DFT-r2SCAN predicts that B diffusion along the coincidence interface of Cu(111) with bcc Ta(110) (matched at 14:10 surface cells, rotated by 10.2°, Ta strained by 3.1% and -2.7%) (remark: this method missed its lab check; an idealized interface) has a B_i migration barrier, [-101] direction of 1.45 eV and a B_i migration barrier, [1-21] direction of 1.45 eV.
RPBE gives grain boundary diffusion of B along the Σ7 (321)[-111] symmetric tilt boundary in fcc Ir (remark: the same calculation in r2SCAN missed its lab check) a B_i migration barrier, [-111] direction of 0.87 eV and a B_i migration barrier, [1-45] direction of 1.69 eV.
DFT-PBEsol predicts that B transport along the (10-13)/[1-210] symmetric tilt grain boundary in hexagonal close-packed Ru (remark: the same calculation in r2SCAN missed its lab check) has a B_i migration barrier, [1-210] direction of 2.45 eV and a B_i migration barrier, [30-3-2] direction of 3.65 eV.